formula & system & functional & remark & result \\
\hline
hydroxylated (010) face of beta-Ga$_{2}$O$_{3}$ bearing 5.8 terminal and 5.8 bridging OH groups per square nanometer & surface O atom (bonded to H and Ga, and to Ga of the adsorbate; 0.3 Å below the adsorbate-free surface's top heavy atom) beside the adsorbed product of the step O-GaMe2* + H2O → O-GaMe(OH)* + CH4 (earlier: GaMe3 binds at O-H and loses Me as CH4), coverage 0.73 per nm² & r²SCAN+rVV10 & the product may have lower forms & bonded O–H distance 0.96 angstrom; bonded O–Ga distance 1.96 angstrom; interatomic distance of the O-Ga bond (substrate to adsorbate) 1.96 angstrom \\
m-HfO$_{2}$($\bar{1}$11), clean surface & ligand transfer O* + GeF4 → O-GeF3* + F*, which hands F to a top Hf atom (originally bonded to 6 O), 1.31 nm² cell & HSE06-D3(BJ)//r²SCAN+rVV10 & not checked against measurements; the ligand ends on another atom & minimum ΔE$_{rxn}$ over the sites sampled (separated reactants → product) -3.07 eV \\